Simulation summary

According to HSE, NaBO2 (sodium metaborate) (Cmc21, No. 36) (+3% uniaxial strain along [010]) has a lowest optical phonon at the zone centre (negative if imaginary) of 70.09 cm⁻¹.
At the GGA-PBEsol level, Sc2PSe (P4/mmm) shows an energy of formation of -1.7 eV per atom.